## Ni2SiGe (space group Fm-3m), at 4 GPa
DFT (r2SCAN) results
remark: without LO-TO splitting
top zone-centre optical mode: 240 cm^-1